First-principles data

At the DFT (LDA) level, a (010) slab of orthorhombic NiScGe [Pnma] (slab thickness = 4.0 Å) shows a density of states N(E) averaged over approximately E$_F$ ± 0.2 eV of 0.485 states/eV per atom.
At the r2SCAN+rVV10 level, the (11-20) surface of LaCu2P2 [P-3m1] (7.9 Å film) shows a density of states N(E) averaged over approximately E$_F$ ± 0.2 eV of 0.507 states/eV per atom.
According to DFT-PBEsol, the (010) surface of TaWMo3 [Cm] (8.9 Å film) has a density of states N(E) averaged over approximately E$_F$ ± 0.2 eV of 0.763 states/eV per atom.
At the DFT-r2SCAN level, a (110) slab of orthorhombic Sn$_2$Au$_2$CuAg [Cmme] (slab thickness = 5.3 Å) shows a density of states N(E) averaged over approximately E$_F$ ± 0.2 eV of 0.380 states/eV per atom.
According to r2SCAN+rVV10, a (001) slab of orthorhombic CoHf$_3$Ge$_2$ [Pnma] (slab thickness = 5.1 Å) has a density of states N(E) averaged over approximately E$_F$ ± 0.2 eV of 0.788 states/eV per atom.
At the HISS level, a (10$\bar{1}$0) slab of hexagonal BiInO$_2$ [P6$_3$/mmc] (slab thickness = 11.6 Å) (remark: doubtful) shows a density of states N(E) averaged over approximately E$_F$ ± 0.2 eV of 0.123 states/eV per atom.
At the DFT-HSE06 level, a (11$\bar{2}$0) slab of rhombohedral WTa$_3$C$_3$ [R3m] (slab thickness = 4.6 Å) shows a density of states N(E) averaged over approximately E$_F$ ± 0.2 eV of 0.292 states/eV per atom.
According to DFT-HSE06, tetragonal Pt$_5$Y$_4$Ca [P4/mmm] has a density of states N(E) averaged over approximately E$_F$ ± 0.2 eV of 0.407 states/eV per atom.
According to r2SCAN+rVV10, hexagonal Al$_3$MnZr$_3$Si$_2$ [P$\bar{6}$2m] has a density of states N(E) averaged over approximately E$_F$ ± 0.2 eV of 0.420 states/eV per atom.
According to r2SCAN+rVV10, tetragonal CoTa$_8$ [I4/mmm] has a density of states N(E) averaged over approximately E$_F$ ± 0.2 eV of 0.928 states/eV per atom.
According to DFT-r2SCAN, Rh2Pd3 [R-3m] has a density of states N(E) averaged over approximately E$_F$ ± 0.2 eV of 1.660 states/eV per atom.
At the DFT-PBEsol level, a (110) surface slab of Zn$_3$Ni$_2$Pd (approximately 8 Å thick, with Pt on the outermost Ni sites) (remark: doubtful) shows a density of states N(E) averaged over approximately E$_F$ ± 0.2 eV of 0.549 states/eV per atom.
According to DFT-r2SCAN, a (11$\bar{2}$0) surface slab of In$_2$CuNi$_2$ (approximately 8 Å thick, indexed in the ordered unit cell, with Al on the outermost In sites) (remark: doubtful) has a density of states N(E) averaged over approximately E$_F$ ± 0.2 eV of 0.562 states/eV per atom.
According to DFT-HSE06, a (110) surface slab of ZnAu$_2$Mn (approximately 9 Å thick, with Ag on the outermost Au sites) has a density of states N(E) averaged over approximately E$_F$ ± 0.2 eV of 0.290 states/eV per atom and a largest local spin magnetic moment μ$_{spin}$ of 4.571 μ_B.
According to DFT-PBEsol, Ti3V2N4 [C2/m] has a density of states N(E) averaged over approximately E$_F$ ± 0.2 eV of 0.319 states/eV per atom.
According to DFT-r2SCAN, a (11$\bar{2}$0) slab of rhombohedral Al$_4$PdSi [R$\bar{3}$m] (slab thickness = 4.2 Å) (remark: doubtful) has a density of states N(E) averaged over approximately E$_F$ ± 0.2 eV of 0.402 states/eV per atom.